DFT results

HSE06-D3(BJ)//r²SCAN+rVV10 gives (cyclopentadienyl)tris(dimethylamido)hafnium adsorbed on a full inhibitor layer of bis(dimethylamino)dimethylsilane (bound by SiMe2(NMe2)2 + H* → SiC4H12N* + C2H7N; 2.1 per nm²), less one molecule per cell, on amorphous SiO₂ with 4.1 OH/nm² (simulation cell cross-section 1.45 nm²) (remark: not checked against measurements; one patch of a glass that a learned potential made; the reference layer relaxed to a lower form; the slab has a lower form) an adsorption energy of the intact molecule, negative when bound of -0.95 eV. r²SCAN+rVV10 predicts that RuO4 adsorbed on a full inhibitor layer of HCOOH (bound by HCOOH → CHO2* + ½ H2; 7.6 per nm²) on bare Ru(0001) (1.57 nm² cell) (remark: not checked against measurements) has an adsorption energy of the intact molecule, negative when bound of -1.58 eV. rev-vdW-DF2//r²SCAN+rVV10 predicts that MoCl5 adsorbed on a full inhibitor layer of dichlorodimethylsilane (bound by SiMe2Cl2 + H* → SiC2H6Cl* + HCl; 2.6 per nm²) on amorphous Si₃N₄ with 4.3 NH₂ and 4.3 NH per 100 Å² of surface (simulation cell cross-section 1.16 nm²) (remark: not checked against measurements; its electronic state is in doubt; one patch of a glass that a learned potential made; the slab has a lower form) has an adsorption energy of the intact molecule, negative when bound of -0.56 eV. ωB97M-V//r²SCAN+rVV10 gives HfCl4 adsorbed on a full inhibitor layer of (dimethylamino)trimethylsilane (bound by SiMe3(NMe2) → SiC4H12N* + CH3*; 0.9 per nm²) on bare amorphous Al2O3 (1.11 nm² cell) (remark: not checked against measurements; includes a rearrangement of the surface; one patch of a glass that a learned potential made) an adsorption energy of the intact molecule, negative when bound of -2.76 eV. r²SCAN+rVV10 gives tricarbonyl(cycloheptatriene)molybdenum adsorbed on bare W(110) (1.13 nm² cell) (remark: the adsorbed molecule has a nearly broken bond) an adsorption energy of the intact molecule, negative when bound of -6.57 eV. rev-vdW-DF2//r²SCAN+rVV10 predicts that MoCl5 adsorbed on NH/TiN(111) (1 ML, adsorbed at the next-layer N sites) (simulation cell cross-section 0.93 nm²) (remark: not checked against measurements; crowded by its periodic images; the adsorbed molecule is an ion) has an adsorption energy of the intact molecule, negative when bound of -1.88 eV. r²SCAN+rVV10 gives tetrakis(dimethylamido)hafnium adsorbed on a full inhibitor layer of (dimethylamino)trimethylsilane (bound by SiMe3(NMe2) + H* → SiC3H9* + C2H7N; 2.5 per nm²) on amorphous HfO2 with 6.7 OH per nm² (1.19 nm² cell) (remark: not checked against measurements; one patch of a glass that a learned potential made) an adsorption energy of the intact molecule, negative when bound of -0.94 eV.